{"formula": "amorphous SiO2 with 4.1 OH per nm², carrying the product of O-H* + Mo(PhEt)2 → O-Mo(PhEt)(PhEt·H)*", "case": "reaction Mo(PhEt)(PhEt·H)* + H2 → MoH(PhEt)(PhEt·H)* + H* (with that H on an atom that held the fragment), 1.45 nm² cell, gas at 10 Pa", "xc": "transition-state theory on rev-vdW-DF2//r²SCAN+rVV10", "remark": "not checked against measurements; a lower path may exist; a structure isn't fully relaxed; one patch of a glass that a learned potential made; the precursor's own reaction is doubtful; the saddle covers only part of the step; the slab has a lower form", "Arrhenius activation energy E_a with the adsorbed state as initial state, T = 250 °C [eV]": 1.03, "log10 of the forward rate constant from the adsorbed state (s⁻¹) at 250 °C": 1.4, "log10 of the forward rate per site in s⁻¹ at 250 °C, ignoring the reverse reaction": -6.4}
{"formula": "clean amorphous HfO2", "case": "reaction [C4H9S]* + MoO2Cl2 → Cl* + [C4H9S]MoO2Cl at a full inhibitor layer of butanethiol (bound by BuSH → C4H9S* + H*; 0.8 per nm²), A = 1.19 nm², P = 10 Pa", "xc": "transition-state theory on rev-vdW-DF2//r²SCAN+rVV10", "remark": "not checked against measurements; an unconfirmed saddle; one patch of a glass that a learned potential made; with estimated vibrations", "Arrhenius activation energy E_a with the adsorbed state as initial state, T = 400 °C [eV]": 1.25, "log10 of the forward rate constant from the adsorbed state (s⁻¹) at 400 °C": 3.9, "log10 of the reaction probability at 400 °C": -0.2}
{"formula": "a-Al2O3 with an OH site density of 7.2 sites/nm²", "case": "reaction O-H* + AlMe3 → O-AlMe2* + CH4 (AlMe3 = trimethylaluminium) at a full inhibitor layer of bis(dimethylamino)dimethylsilane (bound by SiMe2(NMe2)2 + H* → SiC4H12N* + C2H7N; 1.8 per nm²), less one molecule per cell,, A = 1.11 nm², P = 10 Pa", "xc": "transition-state theory on rev-vdW-DF2//r²SCAN+rVV10", "remark": "not checked against measurements; one patch of a glass that a learned potential made; the slab has a lower form; with estimated vibrations", "Arrhenius activation energy E_a with the adsorbed state as initial state, T = 250 °C [eV]": 0.74, "log10 of the forward rate constant from the adsorbed state (s⁻¹) at 250 °C": 6.0, "base-10 logarithm of the reverse rate coefficient in s⁻¹ at 250 °C": -6.9, "Arrhenius activation energy for desorption of the gaseous product at 250 °C [eV]": 0.13, "log10 k in s⁻¹ for the product desorption step at 250 °C": 11.9, "log10 of the reaction probability at 250 °C": 0.0}
{"formula": "bare Ru(0001) surface", "case": "reaction HfCp(NMe2)3 → C11H22HfN3* + H* (by C-H scission; HfCp(NMe2)3 = (cyclopentadienyl)tris(dimethylamido)hafnium) at a full inhibitor layer of HCOOH (bound by HCOOH → CHO2* + ½ H2; 7.6 per nm²), less one molecule per cell,, A = 1.57 nm², P = 10 Pa", "xc": "transition-state theory on r²SCAN+rVV10", "remark": "not checked against measurements; an unconfirmed saddle; the inhibitors move aside, over an unknown barrier; with estimated vibrations", "Arrhenius activation energy E_a with the adsorbed state as initial state, T = 250 °C [eV]": 0.78, "log₁₀ of the Arrhenius prefactor for the surface reaction starting from the adsorbed state, in s⁻¹, at 250 °C": 8.4, "log10 of the forward rate constant from the adsorbed state (s⁻¹) at 250 °C": 0.9, "log10 of the reaction probability at 250 °C": -8.9}
{"formula": "bare Mo(110) surface", "case": "reaction MoCp2H2 → MoH(C5H5)2* + H* (MoCp2H2 = bis(cyclopentadienyl)dihydridomolybdenum) at a full inhibitor layer of acetic acid (bound by AcOH → C2H3O* + O* + ½ H2; 3.9 per nm²), A = 1.54 nm², P = 10 Pa", "xc": "transition-state theory on r²SCAN+rVV10", "remark": "not checked against measurements; a higher saddle may lie on the way; a spectator ligand has slipped on or left its metal; with estimated vibrations", "Arrhenius activation energy E_a with the adsorbed state as initial state, T = 250 °C [eV]": 0.10, "log₁₀ of the Arrhenius prefactor for the surface reaction starting from the adsorbed state, in s⁻¹, at 250 °C": 13.1, "log10 of the forward rate constant from the adsorbed state (s⁻¹) at 250 °C": 12.1, "base-10 logarithm of the reverse rate coefficient in s⁻¹ at 250 °C": 8.6, "log10 of the reaction probability at 250 °C": -3.5}
{"formula": "bare W(110) surface", "case": "reaction TaCl5 → TaCl4* + Cl* at a full inhibitor layer of aniline (bound by aniline → C6H6N* + ½ H2; 2.0 per nm²), A = 1.48 nm², P = 10 Pa", "xc": "transition-state theory on rev-vdW-DF2//r²SCAN+rVV10", "remark": "not checked against measurements; the inhibitors move aside, over an unknown barrier; with estimated vibrations", "Arrhenius activation energy E_a with the adsorbed state as initial state, T = 400 °C [eV]": 0.29, "log10 of the forward rate constant from the adsorbed state (s⁻¹) at 400 °C": 11.1, "base-10 logarithm of the reverse rate coefficient in s⁻¹ at 400 °C": 2.8, "log10 of the reaction probability at 400 °C": 0.0}
{"formula": "amorphous Si3N4 with 4.3 NH2 and 4.3 NH per nm²", "case": "reaction [C3H4F3S]* + MoO2Cl2 → Cl* + [C3H4F3S]MoO2Cl at a full inhibitor layer of CF3C2H4SH (bound by CF3C2H4SH + NH2* → C3H4SF3* + NH3; 3.4 per nm²), 1.16 nm² cell, gas at 10 Pa", "xc": "transition-state theory on r²SCAN+rVV10", "remark": "not checked against measurements; from a constrained structure, not a true saddle; its edge-sharing tetrahedra may be unusually reactive; one patch of a glass that a learned potential made; the slab has a lower form; the true top may be higher; with estimated vibrations", "Arrhenius activation energy E_a with the adsorbed state as initial state, T = 400 °C [eV]": 0.34, "log₁₀ of the Arrhenius prefactor for the surface reaction starting from the adsorbed state, in s⁻¹, at 400 °C": 12.4, "log10 of the forward rate constant from the adsorbed state (s⁻¹) at 400 °C": 9.8, "base-10 logarithm of the reverse rate coefficient in s⁻¹ at 400 °C": 9.5, "log10 of the reaction probability at 400 °C": -3.6}